Calculated properties

r²SCAN predicts that Hf3Rh2PdAl3 intermetallic (P-62m) (under biaxial strain of -3% in the (0001) plane) has a V/N of 16.6 Å3/atom.

HSE gives Hf3ScP2 (P-4m2) (on the lattice of Hf3ScAs2) a near-Fermi-level density of states (DOS, window half-width ≈ 0.2 eV) of 0.498 states/eV per atom.